DFT results

| compound | space group | system | functional | remark | result |
|---|---|---|---|---|---|
| YAgTe₂ | P4̄2₁m, No. 113 | - | r2SCAN | - | incompressibility 45 GPa |
| Ti₅Nb (010) surface | Amm2, No. 38 | film thickness 9.8 Å | HSE06 | - | calculated bandgap energy 0.0 eV |
| AgAuPdSn (110) surface | F4̄3m, No. 216 | film thickness 18.4 Å | r2SCAN | - | vacuum work function 4.5 eV |
| Ca₃TlN | Pm3̄m, No. 221 | neutral point defect V_Ca, 40-atom supercell | HSE03 | - | electronic density of states near the Fermi level (within about 0.4 eV) 0.561 states/eV per atom |
| Hf₂RuSi₂ (100) surface | P4/mbm, No. 127 | film thickness 12.5 Å | r2SCAN+SOC | - | electronic density of states near the Fermi level (within about 0.2 eV) 0.535 states/eV per atom |
| Sn₃Ge₃Si | Imm2, No. 44 | neutral point defect V_Sn (site 2 of 6), 28-atom supercell | rev-vdW-DF2 | - | electronic density of states near the Fermi level (within about 0.4 eV) 0.207 states/eV per atom |
| L21 FeCo₂Ga | - | point defect Ti_Ga, site fraction 1/8 | r2SCAN+rVV10 | doubtful | ΔE_sub -0.3 eV |
| GaAl₂P₃ | P6₃mc, No. 186 | point defect Te_P (next to 4 Al), site fraction 1/18 | r2SCAN | - | calculated maximum gap around the Fermi energy 1.739 eV; calculated energy of the lowest unoccupied state relative to the highest occupied state 0.000 eV |
| V₅Mo | P3̄m1, No. 164 | - | r2SCAN | - | electronic density of states near the Fermi level (within about 0.4 eV) 1.348 states/eV per atom |
| TaWV2S8 | Pmm2 | Fe substituting for V (site 1 of 2), 1 in 4 | r2SCAN+rVV10 | doubtful | ΔE_sub 2.0 eV |
| LuGaO3 | R-3c | - | MVS | - | conduction-band effective mass 0.39 m_e |
| SrSnS₂ (010) surface | Cm, No. 8 | film thickness 11.7 Å | optB86b-vdW | - | ionization energy 4.0 eV |
| SrSiAs₂ (110) surface | I4̄2d, No. 122 | film thickness 10.1 Å | PBEsol | - | specific surface energy 0.6 J/m2 |
| Li₆PO₅Br | F4̄3m, No. 216 | neutral point defect Liᵢ, 52-atom supercell | r2SCAN | - | largest displacement of a host atom 0.131 Å |
| Ta₃Nb₂VC₆ | C2/m, No. 12 | neutral point defect v_C (site 2 of 2), 36-atom supercell | PBEsol | - | electronic density of states near the Fermi level (within about 0.4 eV) 0.410 states/eV per atom |
| WCr₅ | P1̄, No. 2 | - | SCAN+rVV10 | - | calculated bandgap energy 0.0 eV |
| Nb2W5C2N5 | P-6m2 | Zr substituting for W (site 1 of 3), 6.67% Zr | HSE06 | - | electronic density of states near the Fermi level (within about 0.4 eV) 0.228 states/eV per atom |
| W₂S₃Te | C2/m, No. 12 | two-dimensional crystal, thickness of 2 layers | HSE12s | - | calculated direct gap E_g,dir 1.902 eV |
| L12 ScIr3 | Pm-3m | Nb substituting for Sc, 1 in 8 | HSE06 | - | ΔE_sub -0.5 eV |
| Nb₅Mn | P4/mmm, No. 123 | neutral point defect V_Mn, 24-atom cell, Nb-rich growth conditions | PET-OMat-S (machine-learned potential) | - | E_f 2.2 eV |
| dreyerite (bismuth vanadate) | - | point defect Cd_Bi, site fraction 1/6 | SCAN | doubtful: it includes the strain energy of another functional's geometry | ΔE_sub 2.1 eV |
| Y₂TeSe | P4mm, No. 99 | neutral point defect Se_Te, 32-atom supercell | r2SCAN+SOC | - | electronic density of states near the Fermi level (within about 0.4 eV) 0.490 states/eV per atom |
| Zn₅SeTe₄ | I4̄m2, No. 119 | - | PET-MAD-S 1.6 (machine-learned potential) | - | lowest optical phonon frequency at Γ (imaginary shown as negative) 44.30 cm⁻¹ |
| MnRuCoSi | F-43m | neutral Co-on-Ru antisite, 32-atom cell, from the pure elements | PBEsol | - | E_f -0.2 eV |
| TiNb₂C₂ (110) surface | C2/c, No. 15 | film thickness 8.9 Å | HSE06 | - | vacuum work function 3.5 eV |
| LaPdZnGa₂ | I4̄m2, No. 119 | - | HSE12s | - | electronic density of states near the Fermi level (within about 0.2 eV) 0.523 states/eV per atom |
| Ba₃MgAg₂ | P4/mmm, No. 123 | point defect Au_Ag, site fraction 1/8 | HSE06 | - | ΔE_sub -0.9 eV |
| Sr2AuSb | Fm-3m | neutral Sr vacancy, 32-atom cell, from the pure elements | r2SCAN+D4 | doubtful | E_f 3.3 eV |
| Li4Ca3Si2N6 | C2/m | P substituting for N (4-fold site), 1 in 12 | SCAN | doubtful: it includes the strain energy of another functional's geometry | ΔE_sub 1.8 eV |
| BiTeO₄ | Cc, No. 9 | neutral point defect V_O (site 8 of 8), relative to the pure elements, supercell of 24 atoms | MACE-MPA-0 (machine-learned potential) | - | E_f 1.6 eV |
| Ba₂PdPH (100) surface | P2₁/m, No. 11 | film thickness 13.0 Å | PBEsol | - | specific surface energy 0.2 J/m2 |
| InGa₃AlP₅ | Imm2, No. 44 | point defect As_P (site 3 of 5), doped with 4% arsenic | HSE06 | - | unit-cell parameter a 3.927 Å; b lattice parameter 3.926 Å; lattice constant c 27.91 Å; mean dopant–neighbour distance over the 4 closest atoms 2.510 Å; lattice volume change on a per-atom basis 0.417 % |